DFT results

* V_OH defect (one H inside an O vacancy) in amorphous Ga₂O₃, Ga-bound H in charge state 0, bond length 1.54 Å, min. H···O separation 2.86 Å: r2SCAN meta-GGA (remark: a learned potential made the glass) Bader charge on H -0.34 e